DFT results

formula & space group & system & theory & remark & result \\
\hline
zinc-blende BP & F-43m & Ir on B's site & r2SCAN with HSE06 band edges & - & max. stable charge state q 2 e \\
Rh(CH2CHCH)(CO)2 adsorbed on Rh(100) & - & - & rev-vdW-DF2 & this method missed its lab check & ΔE$_f$ [Rh(s), CH$_4$(g), H$_2$O(g), H$_2$(g) reference] 4.23 eV \\